Simulation summary

r²SCAN run on Ni4CoAl5 (space group P4/mmm) finished: compression modulus = 181 GPa
SCAN run on Os2Co3Ge (space group P-3m1), on the lattice of Fe2Co3Ge finished: net spin moment = 0.60 μ_B/atom